PET-MAD-S 1.6 (machine-learned potential) gives InAl$_{2}$N$_{3}$ (space group Imm2) (+3.6% biaxial strain in the (001) plane) a mean atomic volume of 12.3 Å3/atom.
DFT (r2SCAN) gives NbNi$_{2}$Si$_{2}$ (space group I4/mmm) a mean atomic volume of 12.8 Å3/atom.